PBE run on Pb2AlNbO6 (P4/mmm), -1% (001) biaxial strain finished: lattice constant a = 3.944 Å, lattice constant c = 7.962 Å, density = 8.448 g/cm³, mean distance to the nearest neighbour = 2.102 Å, shortest distance from Al to its first shell of neighbours = 1.972 Å, longest distance from Al to its first shell of neighbours = 1.973 Å
LDA run on YSc2In2N5 (Imm2), -2% (001) biaxial strain (remark: doubtful) finished: mean electronic relative permittivity = 9.874, long-wavelength refractive index (mean over directions) = 3.142